First-principles data

| Formula | Space group | Case | experiment | Method | Remark | Result |
|---|---|---|---|---|---|---|
| CsRbPdCl6 | F-43m, #216 | - | - | PBEsol+SOC | doubtful | hole effective mass (harmonic mean over directions) 1.738 m₀ |
| Ga4AlAs5 | Cm, #8 | - | - | r2SCAN | - | volume 22.8 Å³/atom |
| WMoTe4 | Pmma, #51 | - | - | LDA | - | calculated maximum bandgap in the neighbourhood of the Fermi energy 0.747 eV; calculated HOMO-LUMO energy gap ΔE_HL 0.747 eV |
| AgAl | P3m1 | Pb substituting for Ag (site 1 of 4), 1 in 16 | - | PBEsol | doubtful | ΔE_sub 0.63 eV |
| C15 ZrZn2 | Fd-3m | - | - | PBE | doubtful | DOS near E_F (about ±0.4 eV) 0.946 states/eV per atom |
| Hg2SSe | Cm | (010) surface, 8.5 Å film | - | PBE | - | electron affinity (EA) 4.55 eV |
| Pd | Fm-3m | (111) surface, 11.2 Å film | Pd (fcc, Fm-3m): mean surface energy 2.1 J/m² | MEAM (force field) | - | surface energy 1.43 J/m2 |
| Hf6C5 | C2/m, #12 | - | - | SevenNet-0 (machine-learned potential) | - | formation energy from the elements -0.94 eV per atom |